crystal & symmetry & functional & minimum optical phonon frequency ω_min at the Γ point (imaginary modes negative) [cm⁻¹] \\
\hline
Fe1 In2 Mn1 & Fm-3m & PET-OMat-S (machine-learned potential) & 116.3 \\